When KHBr (space group C2/m) is calculated with r2SCAN+rVV10, the distance to the next valence band is 0.09 eV.

We ran r2SCAN on TiSi2 (space group Pnma) and found that its resistivity times mean free path along worst axis is 50.2 ×10⁻¹⁶ Ω m².

We ran r2SCAN on Fe4RuIr5 (space group P4/mmm) and found that its largest spin moment within a sphere is 3.16 μB.

When Ca2CoZnN (space group P4/mmm) is calculated with r2SCAN, the absorption of a small sphere in water (400 to 700 nm) is 26 μm²/μm³ and the absorption of a small sphere in water (700 to 1350 nm) is 9.7 μm²/μm³.

When PdAsS (space group P213) is calculated with r2SCAN, the interband ε2 (0.5 eV) is 89, the interband ε2 (0.75 eV) is 27, the interband ε2 (1 eV) is 16, the interband ε2 (1.25 eV) is 16, the interband ε2 (1.5 eV) is 19 and the interband ε2 (2 eV) is 13.

When C3H9ClN4O7 (space group P-1) is calculated with r2SCAN+rVV10, the elastic constant (C24) is 2.5 GPa, the elastic constant (C25) is -2.0 GPa, the elastic constant (C26) is -3.7 GPa, the elastic constant (C34) is -0.3 GPa, the elastic constant (C35) is 0.7 GPa and the elastic constant (C36) is 0.9 GPa.

We ran r2SCAN+U+rVV10 on MnCs3Cl5 (space group I4/mcm) and found that its nearest neighbours (Mn–Cl) is 2.35 Å and its nearest neighbours (Cs–Cl) is 3.39 Å.

We ran r2SCAN on Y5Ge2O12 (space group C2/m) and found that its mean Bader charge (Y) is 2.25 e, its mean Bader charge (Ge) is 2.52 e and its mean Bader charge (O) is -1.36 e.